Simulation summary

Task: estimate the Boltzmann equation in PET-MAD, on a structure that the potential relaxed and DFT didn't result for CsAgO2 in Cmcm (temperature: 300).
Answer: off-diagonal fraction κOD/κL at 300 K (phonon Boltzmann transport, MLFF) 4 %, four-phonon scattering fraction for heat-carrying phonons at 300 K (BTE, MLIP) 17 % and phonon mean-free-path at a normalised accumulated thermal conductivity of 0.5 at 300 K (Peierls–Boltzmann equation, ML interatomic potential) 8.0 nm

Task: estimate the GGA-PBE result for Ra3Pb in P63/mmc.
Answer: E_f -0.20 eV per atom